Simulation summary

Compound & Symmetry & System & Functional & Remark & Result \\
\hline
NbV3Se8 & C2/m & - & r2SCAN & - & mean interatomic distance between vanadium and its 6 nearest neighbouring atoms 2.523 Å \\
Sr2MgWO6 & I4/m & neutral W-on-Mg antisite, 40-atom cell, from the pure elements & LDA & doubtful: it includes the strain energy of another functional's geometry & defect formation energy 3.78 eV \\
Hf$_2$CN & R$\bar{3}$m & N-site O (ON), substitution level 1/7 & PBE & - & substitution energy E$_{sub}$ -1.51 eV \\
ScAlIn$_2$O$_6$ & R3 & Al-site Zn (ZnAl), substitution level 1/4 & PBEsol & - & substitution energy E$_{sub}$ 5.82 eV \\
MoGeSi & I4mm & - & PBEsol & - & average DOS within approximately ±0.2 eV of the Fermi level 0.123 states/eV per atom; G$_{Hill}$ 168.9 GPa; VRH Young's modulus 395.1 GPa; single-crystal elastic constant C11 381.1 GPa; single-crystal elastic constant C12 112.5 GPa; single-crystal elastic constant C13 93.10 GPa \\
MgInAl$_2$Si$_2$ & Pmn2$_1$ & - & LDA & - & unit cell dimension a 3.972 Å; b-axis length 7.297 Å; cell length c 7.561 Å \\
Nb2W3Mo2 & C2/m & (100) surface, 9.9 Å film & PBE & - & average DOS within approximately ±0.2 eV of the Fermi level 0.761 states/eV per atom \\
Co$_2$Pt$_3$CuAl$_6$ & Pmm2 & - & PBEsol & - & computed electronic band gap 0.00 eV \\